Simulation summary

Q: What does r²SCAN+rVV10 give for Ge₂SiS₆ (Ccce, no. 68)?
A: The formation energy is -0.48 eV/atom.